AlBAs2 (space group R3m), -3% uniaxial strain along [1-100]; PBEsol on HSE06 bands with spin–orbit coupling (remark: doubtful); μe along the stress axis at 300 K 504.7 cm2/V·s; 300 K hole mobility μp, avg. over crystal directions 640.4 cm2/V·s; 300 K mobility of holes in the loading direction 1230 cm2/V·s; μp (⊥ stress, avg., 300 K) 345.7 cm2/V·s